| formula | space group | system | theory | remark | result |
|---|---|---|---|---|---|
| the reaction MoO2I2* → MoOI2* + O* on Si-terminated hexagonal MoSi2(10-11) | - | - | harmonic transition-state theory on RPBE//rev-vdW-DF2 | it probably has a faster way to split | log10 of the forward rate constant in s⁻¹ (200 °C) 6.9; log10 of the forward rate constant in s⁻¹ (300 °C) 8.0; log10 of the forward rate constant in s⁻¹ (400 °C) 8.8; log10 of the backward rate constant in s⁻¹ (300 °C, per site at unit coverages) 2.4; log10 of the reaction probability per collision from the gas (300 °C) 0.0 |
| w-aluminum nitride | - | hydrogen interstitial defect paired with a hydrogen interstitial defect (Hᵢ–Hᵢ), most stable configuration of each charge state | DFT-HSE06 | the pair may not be bound; not checked against measurements | lowest principal value of the elastic dipole (positive if it expands the crystal) (charge -2, Fermi level at the valence band top) 3.5 eV; middle principal value of the elastic dipole (positive if it expands the crystal) (charge -2, Fermi level at the valence band top) 15.4 eV; highest principal value of the elastic dipole (positive if it expands the crystal) (charge -2, Fermi level at the valence band top) 15.4 eV |
| SiO₂(101) surface (α-cristobalite) bearing 4.9 OH/nm² as single silanols | - | reaction O-Co(C5H5)* + H2O → O-Co(OH)* + CpH (co-reactant's ligand exchange; following O-H* + CoCp2 → O-Co(C5H5)* + CpH; the grafted Co is bonded to one O and one OH of the surface), in-plane supercell area 1.63 nm² | r²SCAN+rVV10 | the reference surface isn't in its lowest form; the reference surface relaxed to a lower form | H-C distance at the transition state (a bond that the reaction forms) 1.31 Å; Co-O distance at the transition state (a bond that the reaction forms) 1.88 Å; O-H distance at the transition state (a bond that the reaction breaks) 1.35 Å; Co-C distance at the transition state (a bond that the reaction breaks, shortest of 5) 2.27 Å; Co-C distance at the transition state (a bond that the reaction breaks, longest of 5) 3.35 Å; lower bound on the transition state's imaginary frequency 995 cm-1 |
| Si on C's site near the interface of SiO2 on 4H-SiC(11-20) | - | 2.0 Å into the 4H-SiC from interface 2, at a site bonded to 4 Si | DFT-HSE06 | one site in one model; this method missed its lab check | isotropic Si-29 hyperfine coupling of the atom with the most spin (charge state +1) 60.6 MHz |
| gaseous TaF2(OH) | - | name: difluoro(hydroxo)tantalum | binary-encounter-Bethe (BEB) theory on Hartree-Fock orbitals with an ωB97M-V threshold | not checked against measurements; Hartree-Fock's electronic state may differ from DFT's | total electron-impact ionization cross section at 8 eV 0.0832 Å²; total electron-impact ionization cross section at 10 eV 0.626 Å²; total electron-impact ionization cross section at 12 eV 1.11 Å²; total electron-impact ionization cross section at 15 eV 1.67 Å²; total electron-impact ionization cross section at 20 eV 2.81 Å²; total electron-impact ionization cross section at 30 eV 5.06 Å² |
| reaction Ir(EtCp)(cod)* → Ir(cyclo[C(CHCH3)CHCHCHCH])(cod)* + H* on Ir(111) precovered with 7.4 O per nm² | - | 1.61 nm² cell, cod: 1,5-cyclooctadiene | harmonic transition-state theory on r²SCAN+rVV10//rev-vdW-DF2 | the same calculation in rev-vdW-DF2 missed its lab check on clean surfaces' barriers; includes a transfer of charge that depends on the cell, and is probably overstated; may be too fast, as any rise to the separated fragments isn't counted | log10 of the forward rate constant in s⁻¹ (200 °C) 0.3; log10 of the forward rate constant in s⁻¹ (300 °C) 2.5; log10 of the forward rate constant in s⁻¹ (400 °C) 4.0 |
| TiAlN₂ | #141 | titanium-site gold (AuTi), ordered phase of the alloy | DFT-r2SCAN | not checked against measurements | solution energy (against bulk Au and bulk Ti) 8.34 eV |
| β-Si₃N₄(0001) with a NH₂ coverage of 6.0 nm⁻² and a NH coverage of 6.0 nm⁻² | - | etch step (*N)2Si(OH)2 + H2O(g) → (*N)Si(OH)3 + *NH (H2O breaking the Si-N back bond; once the site has reacted with 1 H2O; the site also has a dative bond to *NH2), 1.50 nm² slab cell | ωB97M-V//r²SCAN+rVV10 with a CCSD(T) cluster correction | r2SCAN+rVV10 missed its lab check on barriers; a higher saddle may lie on the way; a lower path may exist; other bonds change too | reverse barrier 2.16 eV |
| acetylacetone (enol) adsorbed on fluorinated rutile TiO2(110), with 5.2 terminal F and 5.2 bridging F per nm² | - | coverage 0.87 per nm², intact | r²SCAN+rVV10 | the gap nearly closes, so it's sensitive to the cell and method; the surface is metastable, as it has a lower form | deformation energy of the surface 0.02 eV; deformation energy of the adsorbate 0.01 eV; interaction energy of the deformed adsorbate and surface -0.59 eV; nonlocal dispersion term of the adsorption energy -0.37 eV |
| the reaction AlH(iPr-amd)* → Al(iPr-amd)* + H* on Al/Ni-terminated NiAl(110) | - | iPr-amd: N,N'-diisopropylacetamidinate | rev-vdW-DF2 | this method puts whole depositions too far uphill | reaction energy (each species adsorbed separately) -0.09 eV |
| Cl-covered Si(001)-2×1, with one C atom just under the site | - | reaction H(g) + Cl* → HCl(g) (abstraction by a radical) at a surface Si atom, 2.36 nm² cell | HSE06-D3(BJ)//r²SCAN+rVV10 with a CCSD(T) cluster correction | not checked against measurements | adsorption energy before reaction (negative if bound) -0.02 eV; reaction energy (from the separated reactants to the separated products) -0.31 eV; reaction energy (from the separated reactants to the adsorbed products, before desorption) -0.53 eV; desorption energy of the gaseous product 0.21 eV |
| zinc-blende GaP | F-43m | interstitial H, charge -1, no free-carrier scattering, 1e20 defects/cm³ | r²SCAN + T-matrix and Boltzmann transport | this method missed its lab check on dopants that give free carriers; the defect's scattering is probably a little low; may not be converged in the phonon mesh | lattice thermal conductivity at 300 K (free paths limited by boundaries to 20 nm) 6.21 W/(m K); lattice thermal conductivity at 300 K (free paths limited by boundaries to 100 nm) 12.6 W/(m K); lattice thermal conductivity at 300 K (free paths limited by boundaries to 1000 nm) 22.1 W/(m K) |